Calculated properties

Nb2Mg2O7 in #12 by SOGGA (remark: doubtful: it includes the strain energy of another functional's geometry) => formation energy -2.71 eV atom⁻¹
ScWNi in Imma by r²SCAN (remark: doubtful: it includes the strain energy of another functional's geometry) => formation energy -0.06 eV atom⁻¹
Zn3Al2O6 in R3m by r²SCAN => formation energy -2.32 eV atom⁻¹
VW3Se6Te2 in P-6m2 by mBEEF (remark: doubtful: it includes the strain energy of another functional's geometry) => formation energy -0.41 eV atom⁻¹